Calculated properties

Cl loss from Ta(CH3)3Cl* to give Ta(CH3)3* and Cl* on the N-terminated (10-11) facet of epsilon-TaN by harmonic transition-state theory on r2SCAN+rVV10//rev-vdW-DF2 (remark: the same calculation in rev-vdW-DF2 missed its lab check on barriers) -> log10 of the rate constant of the forward reaction in s⁻¹ at 200 °C 10.9, log10 of the rate constant of the forward reaction in s⁻¹ at 300 °C 11.2, log10 of the rate constant of the forward reaction in s⁻¹ at 400 °C 11.4, log10 of the reverse rate constant in s⁻¹ at 300 °C, per site at unit coverages 6.0
an N vacancy with added O near the interface of pseudomorphic Al0.25Ga0.75N on GaN(0001), 1.6 Å into the GaN from interface 1, the Ga face, (0001), of GaN against Al0.25Ga0.75N by hybrid DFT (HSE06) (remark: one site in one model) -> net magnetic moment (spin only) in charge state +1 0.00 μ_B, minimum bond length at the O atom (O–Ga bond), charge state +1 2.027 angstrom, IAO charge of the O atom, charge state +1 -0.70 e
rocksalt-structured Al0.75Sc0.25N with substitutional Y at a cation fraction of 4.17%, fully relaxed, single Al34Sc12Y2N48 SQS by HSE06 on r2SCAN+rVV10 geometries (remark: this method missed its lab check) -> calculated bandgap (counting any defect levels) 2.61 eV
ligand redistribution NiCl2(g) + BH3(g) → NiHCl(g) + BH2Cl(g) by collision-limit rate theory on r2SCAN-D4//ωB97X-D3(BJ) (remark: not checked against measurements; no saddle was found, and the real rate may be far lower; the pair may be trapped as a complex) -> base-10 logarithm of an upper limit to the limiting high-pressure rate constant k_∞ in cm³ molecule⁻¹ s⁻¹ at 100 °C -15.6, base-10 logarithm of an upper limit to the limiting high-pressure rate constant k_∞ in cm³ molecule⁻¹ s⁻¹ at 200 °C -13.8, base-10 logarithm of an upper limit to the limiting high-pressure rate constant k_∞ in cm³ molecule⁻¹ s⁻¹ at 300 °C -12.7, base-10 logarithm of an upper limit to the limiting high-pressure rate constant k_∞ in cm³ molecule⁻¹ s⁻¹ at 400 °C -11.9